First-principles data

Within MACE-MPA-0 (machine-learned potential), Hf4ZrFe5 (space group P4/mmm) is found to have a shear modulus (VRH average) of 78.56 GPa, an E$_{VRH}$ of 199.7 GPa, an elastic tensor component C$_{11}$ of 272.9 GPa, an elastic tensor component C$_{12}$ of 80.79 GPa, an elastic tensor component C$_{13}$ of 81.30 GPa and an elastic tensor component C$_{33}$ of 273.6 GPa.
CuAg$_{5}$Sn$_{2}$ intermetallic (space group No. 6) was studied in PET-OMat-S (machine-learned potential), where its shear modulus (VRH average) equals 15.50 GPa, its E$_{VRH}$ equals 43.50 GPa, its Voigt-Reuss-Hill Poisson ratio ν$_{VRH}$ equals 0.403, its longitudinal sound velocity v$_{l}$ (polycrystalline) equals 3.199 km s⁻¹, its transverse sound velocity v$_{t}$ of the polycrystalline aggregate equals 1.288 km s⁻¹ and its elastic Debye temperature θ$_{D}$ equals 163.7 K.
Within Stillinger-Weber (force field), Cd2Zn4SeTe5 (space group P3m1) is found to have a shear modulus (VRH average) of 21.56 GPa, an E$_{VRH}$ of 56.72 GPa, an elastic tensor component C$_{11}$ of 80.19 GPa, an elastic tensor component C$_{12}$ of 36.69 GPa, an elastic tensor component C$_{13}$ of 34.89 GPa and an elastic tensor component C$_{33}$ of 87.62 GPa.
Fe$_{5}$Ga$_{2}$Sn intermetallic (space group No. 139) was studied in MACE-MPA-0 (machine-learned potential) (remark: doubtful: it relaxed to a cell whose proportions differ from the given one's by over 8%), where its shear modulus (VRH average) equals 35.93 GPa, its E$_{VRH}$ equals 99.19 GPa, its elastic tensor component C$_{11}$ equals 225.6 GPa, its elastic tensor component C$_{12}$ equals 53.50 GPa, its elastic tensor component C$_{13}$ equals 134.7 GPa and its elastic tensor component C$_{33}$ equals 146.5 GPa.